DFT results

Co₂FeCr (space group P4/mmm, tetragonal), neutral iron vacancy, supercell of 32 atoms; PBEsol (remark: doubtful); DOS near EF (about ±0.4 eV): 1.139 states/eV per atom; spin polarization ratio near the Fermi energy: -33.04 %; cell spin magnetic moment: 7.695 μ_B; largest on-site spin moment: 2.029 μ_B
D022 Al₃Nb; r2SCAN; DOS near EF (about ±0.4 eV): 0.163 states/eV per atom
Bi₄RhLa₂ (space group P-4m2, tetragonal); TM; DOS near EF (about ±0.4 eV): 0.712 states/eV per atom
Al₃Ag₅ (space group R3m, rhombohedral), gallium atom occupying an aluminum lattice site (site 1 of 3), 1-in-12 replacement; r2SCAN; DOS near EF (about ±0.4 eV): 0.262 states/eV per atom
Bi₄Ag₃MgSr₂ (space group C222, orthorhombic), hafnium atom occupying a strontium lattice site, 1-in-6 replacement; r2SCAN; DOS near EF (about ±0.4 eV): 0.188 states/eV per atom
Ga₃ZnRh₄La₂ (space group P-4m2, tetragonal), lithium atom occupying a zinc lattice site, 1-in-4 replacement; PBEsol; DOS near EF (about ±0.4 eV): 0.485 states/eV per atom
RuAgSn4 (space group Fmmm), neutral Ag-on-Sn antisite (site 1 of 2), 24-atom cell; vdW-DF2; DOS near EF (about ±0.4 eV): 0.472 states/eV per atom
MoNb₃Zr₂N₆ (space group Amm2, orthorhombic); PBEsol; DOS near EF (about ±0.4 eV): 0.362 states/eV per atom; Γ-point frequency of the computational cell's topmost phonon branch: 651.8 cm⁻¹
RhIr₃Si₄ (space group Pm, monoclinic), neutral silicon vacancy (site 3 of 4), supercell of 32 atoms; HSEsol; DOS near EF (about ±0.4 eV): 0.292 states/eV per atom
Mg₂Sr₃ (space group P4/mbm, tetragonal), zirconium atom occupying a strontium lattice site (4-fold site), 1-in-18 replacement; r²SCAN+SOC; DOS near EF (about ±0.4 eV): 1.024 states/eV per atom
Ge₄C (space group P-1, triclinic); GFN1-xTB (tight binding); DOS near EF (about ±0.4 eV): 0.065 states/eV per atom
Ni₃Si (space group I4/mmm, tetragonal), neutral nickel vacancy (site 3 of 3), supercell of 32 atoms; rMS-RPBEl; DOS near EF (about ±0.4 eV): 0.882 states/eV per atom